Calculated properties

Fe (Im-3m), cleavage through a sheet of As on Fe sites in the (100) plane, 3.22 As per nm² or 1 per 4 primitive cells of the plane, neutral cell, cut between atomic planes 1.39 Å apart | DFT (PBEsol) (remark: this method missed its lab check) | change in the relaxed work of separation per As atom (its segregation energy from the crystal to the new surface, negative if it embrittles) -1.80 eV | relative change in the relaxed work of separation (from the pure crystal's) -15.0 %